Simulation summary

Calculations on BiGaS3 (No. 11) with r2SCAN yield an electronic contribution to the dielectric constant from r2SCAN of 6.93.
Calculations on calcite-type InBO3 (R-3c) with r2SCAN yield an electronic contribution to the dielectric constant from r2SCAN of 3.42.
Calculations on Al2GeSe (No. 122) with r2SCAN yield an electronic contribution to the dielectric constant from r2SCAN of 9.22.
With r2SCAN, we obtain for defect chalcopyrite CdIn2Te4 (I-4) an electronic contribution to the dielectric constant from r2SCAN of 8.75.